Computed values

Co(C2H5)Cl adsorbed on CoAl(110) exposing both Al and Co atoms by rev-vdW-DF2 (remark: the program warned about an electronic state) => Co-Cl bond length of the adsorbed species 2.26 Å